Calculated properties

a C vacancy near the interface of SiO2 on the polar faces of 4H-SiC, 0.6 Å into the 4H-SiC from interface 2, the C face, (000-1), of 4H-SiC against SiO2, at a site bonded to 4 Si by DFT-HSE06 (remark: one site in one model; the defect moves or rebonds away from this site; this method missed its lab check) → trap energy E$_{T}$ − E$_{V}$ for the +1/0 transition, with respect to the a-SiO$_{2}$ valence band 4.27 eV, trap depth below the conduction band of amorphous SiO$_{2}$, +1/0 transition 3.20 eV
near-interfacial V_O in an amorphous SiO$_{2}$/InGaZnO$_{4}$ bilayer, both layers amorphous, 1.3 Å into the amorphous InGaZnO4 from interface 1, at a site bonded to 1 Ga + 2 In by DFT-HSE06 (remark: one site in one model; one charge is only metastable; the glass itself may hold the carrier; not converged with the cell's size; a lower structure may be missing; this method missed its lab check) → trap energy E$_{T}$ − E$_{V}$ for the +2/0 transition, with respect to the a-SiO$_{2}$ valence band 3.17 eV, trap depth below the conduction band of amorphous SiO$_{2}$, +2/0 transition 4.30 eV